[scalar-relativistic r2SCAN] an isolated pair of neutral Mn and I atoms, lowest electronic state found, relative to the separate atoms (remark: not checked against measurements): interaction energy (2.2 Å apart) = -2.120 eV
[ωB97X-D3(BJ)] reactant complex of the gas-phase reaction Al(CH3CH(CH3)O)(CH3)2 + Si(NH2)4 → Al(NHSi(NH2)3)(CH3)2 + CH3CH(CH3)OH, singlet; second reactant: a molecular model of an amino group; surface modeled: silicon nitride: H-O distance (bond that the reaction forms) = 2.00 Å, H-O Mayer bond order (bond that the reaction forms) = 0.06
[optB88-vdW//rev-vdW-DF2] reaction Mo(CH2CHCH2)Cp(CO)* → Mo(CH2CHCH2)(CO)* + (Cp)* on Mo(110) (remark: this method puts whole depositions too far uphill): reaction energy (each species adsorbed separately) = -0.36 eV
[PBE0-D3(BJ)] gaseous Mn(mmp)2, mmp: 1-methoxy-2-methyl-2-propoxo: shortest Mn-O distance (centre to ligand) = 1.894 Å, longest Mn-O distance (centre to ligand) = 2.281 Å, intrinsic atomic orbital charge on the central Mn = 1.32 e, Bader charge on the central Mn = 1.46 e
[PBEsol ΔSCF on r2SCAN+rVV10 geometries] hydroxylated m-HfO₂(-111) slab with 2.3 singly coordinated and 2.3 bridge-bonded OH groups per nm² of surface, Cl atom (in C3H7Cl2Si; bonded to Si, and to Hf of the surface; one of 2 alike) of the adsorbed product of the step O-H* + Si(nPr)Cl3 → O-Si(nPr)Cl2* + HCl, 0.76 nm⁻² coverage (remark: not checked against measurements; the product may have lower forms): core-level Cl 2p3/2 binding-energy shift (relative to Cl bonded to Si in gaseous Si(nPr)Cl3) = -2.14 eV
[r2SCAN meta-GGA] amorphous In-Zn-O with In:Zn = 1:3, In atom (bonded to 5 O; 3.14 Å from the defect) at an O vacancy holding one H (charge +1; as H on metal; the missing O was bonded to 1 In and 3 Zn; nearest metals In at 1.9 Å, Zn at 2.0 Å, Zn at 2.0 Å, Zn at 2.3 Å and Zn at 3.4 Å) (remark: such values missed their lab check, which had only other elements; a learned potential made the glass; includes a lasting rearrangement of the glass): quadrupole coupling C_Q of ¹¹⁵In = 297 MHz, field-gradient asymmetry η = 0.13
[r2SCAN+rVV10] a free-standing (100) film of 3 cation layers cut from brookite (Pbca) TiO2, indexed on a 9.2 × 5.4 × 5.1 Å cell, bare (remark: not checked against measurements; these methods wrongly put other TiO2 phases below rutile): energy relative to the bulk rutile (P42/mnm) phase = 766.9 meV per cation, energy of the crystal that it was cut from relative to the bulk rutile (P42/mnm) phase = -15.8 meV per cation
[RPBE//r2SCAN+rVV10] pristine TiN(100) surface, reaction ZrCl4 → ZrCl3* + Cl* (dissociative adsorption), 1.16 nm² surface cell (remark: not checked against measurements; its electronic state is in doubt): adsorption energy before reaction (negative if bound) = -1.54 eV, reaction energy (from the separated reactants to the product) = -0.32 eV
[r2SCAN with spin–orbit coupling] CsCl-type CuBe (remark: not checked against measurements): ballistic conductance per area (across the (001) plane) = 1.14 ×10¹⁵ S/m², ballistic conductance per area (across the (110) plane) = 1.16 ×10¹⁵ S/m², ballistic conductance per area (across the (111) plane) = 1.23 ×10¹⁵ S/m², ballistic conductance per area (mean over all planes) = 1.18 ×10¹⁵ S/m²
[HSE06 hybrid DFT] 4H-SiC, complex formed by a substitutional Te impurity at the Si site and a Si-site vacancy, ground-state configuration along the migration path (remark: not checked against measurements): lowest principal value of the elastic dipole (positive if it expands the crystal) (charge -2, Fermi level at the valence band top) = -5.5 eV, middle principal value of the elastic dipole (positive if it expands the crystal) (charge -2, Fermi level at the valence band top) = 8.9 eV, highest principal value of the elastic dipole (positive if it expands the crystal) (charge -2, Fermi level at the valence band top) = 18.7 eV
[harmonic transition-state theory on r2SCAN+rVV10//rev-vdW-DF2] cleavage of fluorine from surface-bound SiCl₃F, with SiCl₃ and F both staying adsorbed, on tetragonal MoSi₂(112) terminated by silicon (remark: the same calculation in rev-vdW-DF2 missed its lab check on barriers): log10 of the forward rate constant in s⁻¹ (200 °C) = -0.3, log10 of the forward rate constant in s⁻¹ (300 °C) = 1.9, log10 of the forward rate constant in s⁻¹ (400 °C) = 3.4, log10 of the backward rate constant in s⁻¹ (300 °C, per site at unit coverages) = -9.3, log10 of the reaction probability per collision from the gas (300 °C) = -11.1
[rev-vdW-DF2 with HSE06 band edges] CdTe, substitutional Fe impurity at the Cd site, each chemical potential set to the energy per atom of the pure element (remark: not checked against measurements): formation energy with Fermi level in mid gap = 1.52 eV, most stable charge with Fermi level in mid gap = 0.00 e
[ωB97X-D3(BJ)] gaseous Hf(NHMe)4, name: tetrakis(methylamido)hafnium: Hirshfeld charge on the Hf atom = 0.73 e, least positive Hirshfeld charge on one methylamido ligand = -0.19 e, most positive Hirshfeld charge on one methylamido ligand = -0.16 e
[ωB97M-V//r2SCAN+rVV10] F-terminated bixbyite In₂O₃(111) (3.4 F nm⁻²), reaction In(acac)* + 2 F* → In vacancy + InF2(acac)(g) at a top In atom (originally bonded to 3 O and 3 F), 1.78 nm² surface cell (remark: not checked against measurements; a state may be metastable): desorption energy of the etch product = 6.10 eV
[r2SCAN-D4/SMD//B3LYP-D4] Ge–O bond cleavage in Ge(OH)₃-OGe(OH)₃ (a cluster model of GeO₂) by HF in aqueous solution, 3 additional explicit water molecules, 1 M etchant, associative mechanism (remark: this method missed its lab check; in ωB97M-V/SMD it lies below a neighboring minimum, so is no barrier from that side): Gibbs energy of the second transition state relative to the separated reactants (H transfer, 25 °C) = -1.2 kJ/mol
[ωB97X-D3(BJ)] gaseous WOBr4⁺, doublet, rearranged, cation of: tetrabromooxotungsten: lowest Hirshfeld spin population on one Br atom = 0.00, highest Hirshfeld spin population on one Br atom = 0.49
[r2SCAN+rVV10] α-cristobalite SiO₂(101) with 4.9 single Si-OH groups per nm², reaction O-AlEt2* + H2O → O-AlEt(OH)* + C2H6 (co-reactant's ligand exchange; following O-H* + AlEt3 → O-AlEt2* + C2H6; the grafted Al is bonded to one O and one OH of the surface), 1.63 nm² surface cell (remark: this method missed its lab check on barriers): activation barrier (from the adsorbed state) = 0.68 eV, transition-state energy (relative to the separated reactants) = -0.34 eV, reverse barrier (from the adsorbed products) = 1.10 eV
[DFT (PBEsol)] Ta(110) under 3% of biaxial tension: work function = 4.8 eV
[ωB97M-V//ωB97X-D3(BJ)] the gas-phase dissociation BMe2Cl⁻ → BMe2⁻ + Cl (remark: not checked against measurements; the ion is at best metastable): dissociation energy at 0 K = 4.89 eV
[rev-vdW-DF2] NH₂ on Ir(211) with 9.1 preadsorbed NH per nm², surface cell area 1.09 nm² (remark: the layer rearranges into a higher form than its reference, and a lower one may exist): shortest bond from adsorbate N to surface Ir = 2.08 Å, N-H bond length within the adsorbate = 1.02 Å
[HSE06 ΔSCF on r2SCAN+rVV10 geometries] amorphous Al₂O₃ with a surface fluorine density of 7.2 nm⁻², C atom (bonded to 3 H and N; one of 6 alike) of intact adsorbed SiH(NMe2)3, 0.90 nm⁻² coverage (remark: its lab check passed, but had no case like this; one small patch, and a learned potential made the glass; the surface is metastable, as it has a lower form): core-level C 1s binding energy (from the vacuum level of the adsorbate-free surface, calibrated to one measured line) = 292.11 eV
[r2SCAN-D4//ωB97X-D3(BJ)] the gas-phase oxygen transfer Ru(tmm)(CO)2 + N2O → RuO(tmm)(CO)2 + N2, tmm: trimethylenemethane (remark: the same calculation in ωB97M-V missed its lab check on transition metals' reaction enthalpies; a species has a lower, rearranged form): reaction enthalpy at 298 K = -78.0 kJ/mol
[r2SCAN+rVV10] amorphous MgSiO₃ network, reaction Mg-O + HF → Mg-F + H-O of one molecule with one Mg-O bond, at one 3.05 Å bond picked as typical, with the attacked Mg bonded to 5 O, and the leaving O to 2 Si at angles of 77° and 149° to the bond, at the transition state (remark: a learned potential made the glass; other bonds change too; the attacked bond doesn't fully break): imaginary wavenumber with the rest of the glass held still = 262 cm-1, distance from the attacked Mg to the leaving O = 3.01 Å, distance from the attacked Mg to the molecule's F = 1.95 Å, distance from the molecule's F to the transferred H = 2.13 Å, distance from the leaving O to the transferred H = 0.99 Å
[PBE0-D3(BJ) on r2SCAN+rVV10 geometries] P-doped silica glass (PSG, atomic P/Si = 1/8, Si₃₂P₄O₇₄ supercell), reaction Si-O + H2 → Si-H + H-O of one molecule with one Si-O bond, single 1.63 Å bond picked for low TS energy, attacked Si 4-fold coordinated by O, leaving O 2-fold coordinated by Si, bond angle at that O 132° (remark: the same calculation in r2SCAN+rVV10 missed its lab check on reaction energies; the glass is a bond-switching model): reaction energy (from the free gas and the empty glass, negative if favourable) = 0.73 eV
[ωB97M-V/C-PCM//B3LYP-D4 with no outer waters and a literature proton hydration energy] the aqueous equilibrium C4H4O4 ⇌ C4H3O4⁻ + H⁺, ligand, in any protonation state: maleate (remark: the same calculation in ωB97M-V/SMD missed its lab check): pKa at 25 °C = 4.8
[a collision-limit estimate on ωB97M(2)//PBE0-D3(BJ)] gas-phase reaction Ni(CO)3(SMe2) → Ni(CO)2(SMe2) + CO (remark: not checked against measurements): log10 of an upper bound on the high-pressure rate constant in s⁻¹ (200 °C) = 1.9, log10 of an upper bound on the high-pressure rate constant in s⁻¹ (300 °C) = 4.7, log10 of an upper bound on the high-pressure rate constant in s⁻¹ (400 °C) = 6.6
[r2SCAN+rVV10] Bi-doped m-Hf₀.₅Zr₀.₅O₂ (P21/c), 12.5 cat% Bi, with 3.12% compensating O vacancies, 0 GPa, Hf₁₄Zr₁₄Bi₄O₆₂ quasirandom supercell, single configuration: effective coordination number of O = 3.3, mean bond length of O = 2.136 Å
[B2GP-PLYP-D3(BJ)//ωB97X-D3(BJ)] gas-phase ion-pair formation e⁻ + GeMe(OH) → GeMe⁺ + OH⁻ + e⁻ (remark: not checked against measurements): thermochemical threshold energy at 0 K = 9.62 eV
[HSE06 (partly with r2SCAN force constants) + T-matrix and Boltzmann transport] Si, substitutional Se atom, defect charge +2, concentration 1e20 cm⁻³, carrier-phonon scattering not included (remark: the same calculation in r2SCAN missed its lab check on dopants that give free carriers; from a small supercell, whose images affect the defect strongly): mean phonon-defect scattering rate from the force-constant change alone (1 THz) = 0.021 ns⁻¹, mean phonon-defect scattering rate from the force-constant change alone (1.5 THz) = 0.12 ns⁻¹, mean phonon-defect scattering rate from the force-constant change alone (2 THz) = 0.42 ns⁻¹, mean phonon-defect scattering rate from the force-constant change alone (3 THz) = 3.4 ns⁻¹, mean phonon-defect scattering rate from the force-constant change alone (4 THz) = 29 ns⁻¹, mean phonon-defect scattering rate from the force-constant change alone (6 THz) = 21 ns⁻¹
[harmonic transition-state theory on rev-vdW-DF2] the reaction Si2Cl6* → 2 SiCl3* on Si-terminated NbSi2(10-12) precovered with 3.9 CH3O per nm², 1.53 nm² cell (remark: this method missed its lab check on clean surfaces' barriers; the surface itself rearranges; the layer rearranges into a higher form than its reference, and a lower one may exist; only an estimate, as no saddle converged; may be too fast, as any rise to the separated fragments isn't counted): log10 of the reaction probability per collision from the gas (300 °C, if the layer doesn't block it) = -5.2
[r2SCAN+rVV10] BaSnO₃ (perovskite), (001)-oriented film under +2% biaxial strain, space group P4/mmm (remark: not checked against measurements): share of O in the valence band edge = 0.99, share of Sn in the conduction band edge = 0.71, share of O in the conduction band edge = 0.29
[r2SCAN+rVV10] layered hexagonal phase of AlN containing calcium at 8.33% and silicon at 8.33% of the cation sites, constrained to stay flat, pinned to the wurtzite polymorph's (0001) surface mesh, biaxial in-plane strain of -1%, cation disorder from a single Al₄₀Ca₄Si₄N₄₈ SQS (remark: not checked against measurements): energy relative to the wurtzite film = 547.6 meV per formula unit